| Formula | Case | Theory | Remark | Result |
|---|---|---|---|---|
| intermediate of the gas-phase ligand exchange TaH3Cp2 + AlH3 → TaH4Cp + AlH2Cp | singlet, with both the old and the new bonds | PBE0-D3(BJ)//ωB97X-D3(BJ) | not checked against measurements | H$_{rel}$ (298 K, separated reactants as zero) -14.9 kJ/mol |
| the aqueous equilibrium [Bi(C6H4O2)(H2O)3]⁺ ⇌ [Bi(C6H4O2)(OH)(H2O)2] + H⁺ | ligand, in any protonation state: catecholate | PBE0-D3(BJ)/SMD//B3LYP-D4 with no outer waters and a literature proton hydration energy | the same calculation in ωB97M-V/SMD missed its lab check; the method's mean absolute error on like measurements is 4.1 log units | −log₁₀ K$_a$ (T = 25 °C) 3.8 |
| Ge(111):H with one H on every atop site | band of the Ge-Si stretch of Si bonded to three C and Ge (mixed with the skeletal bend at Si bonded to three C and Ge; one mode per cell) at the reacting site after the step Ge-H* + SiMe3(NMe2) → Ge-SiMe3* + HNMe2, 1.2 nm² cell | DFT (PBEsol) | the product may have lower forms | harm. freq. 318 cm-1 |
| single interstitial V atom in a-WSi$_2$ | relaxed from the largest voids, mean over sites | PBEsol on r²SCAN geometries | not checked against measurements; a learned potential made the glass | E$_{sol}$ (ref. bulk V) -0.72 eV |